Calculated properties

PBEsol gives CaRuPb2O6 (space group R-3) a min. optical phonon freq. at Γ (imag. as negative) of 67.21 cm⁻¹.
HSE06 predicts that LaNiZnGa (space group R3m) has a volume per atom of 19.9 Å3/atom.